Computed values

Crystal, Space group, Case, Functional, Remark, Core-level Hf 4f binding-energy shift (relative to the perfect crystal) [eV], Initial-state part of the Hf 4f shift (relative to the perfect crystal) [eV], Final-state (screening) part of the Hf 4f shift (relative to the perfect crystal) [eV]
zircon-type hafnium silicate, -, "point defect N_O, charge -1, atom: Hf with 1 N at 2.02 Å and 7 O at 2.13 to 2.33 Å, 2.0 Å from the defect", r²SCAN ΔSCF, "such values missed their lab check, which had only other elements; the frozen core may make Hf's shifts 10 to 20% too large", -1.09, -0.97, -0.12
monoclinic HfO2, P21/c, "Ti on Hf's site next to interstitial H, charge +1, atom: Hf with 7 O at 2.06 to 2.21 Å and 1 H at 2.46 Å, 2.5 Å from the defect", r²SCAN ΔSCF, "such values missed their lab check, which had only other elements; the frozen core may make Hf's shifts 10 to 20% too large", 0.41, 0.41, 0.00